When ZnCd3SSeTe2 (Pmm2) is calculated with Stillinger-Weber (force field), the bulk modulus is 53 GPa.

When TiW2SnS8 (C2/m) is calculated with PET-MAD-S 1.6 (machine-learned potential), the bulk modulus is 45 GPa.

When the neutral point defect H_i in MgZn2O3 (P3m1) (pure-element reservoirs, 36-atom supercell) is calculated with DFT-r2SCAN, the formation energy is 1.71 eV.

When the CrB-type calcium monosilicide (100) surface (film thickness 11.2 Å) is calculated with DFT-r2SCAN, the work function is 3.63 eV.

We ran DFT-r2SCAN on the neutral point defect Zr_Ta (site 2 of 2) in ZrTa4C5 (R-3m) (supercell of 40 atoms) and found that its mean outward shift of the defect site's first shell of neighbours is 0.049 Å and its largest shift of a host atom is 0.052 Å.

We ran DFT-r2SCAN on InAlSe3 (R3c) (remark: doubtful: it includes the strain energy of another functional's geometry) and found that its formation energy is -0.76 eV per atom.

When a two-dimensional (2D) nanosheet of Hf2ZrTiS8 is calculated with PBEsol+U (remark: doubtful: it includes the strain energy of another functional's geometry), the energy of mixing from Hf3TiS8 and Zr3TiS8 as such sheets is 0.34 meV/atom.

We ran PET-OMat-S (machine-learned potential) on the Zr2TaC3 (001) surface (I4/mmm) (film thickness 20.6 Å) and found that its surface energy is 1.38 J/m².

We ran DFT-r2SCAN on a two-dimensional (2D) nanosheet of WSSe (R3m) (3-layer-thick film) (remark: doubtful) and found that its ionization energy is 5.87 eV.

When GaAl2N3 (Cmc2_1) is calculated with MACE-MPA-0 (machine-learned potential), the formation energy is -1.15 eV per atom.

We ran PBE+D3(BJ) on a two-dimensional (2D) nanosheet of VSnS2Se2 (Pm) (layer number N = 1) (remark: doubtful) and found that its largest spin moment on one atom is 0.936 μB.

We ran DFT-PBEsol on the face-centered cubic gold (111) surface (film thickness 7.1 Å) and found that its mean distance to the nearest neighbour is 2.883 Å, its distance between the film's outermost nuclei is 4.705 Å and its shortest distance between two atoms is 2.883 Å.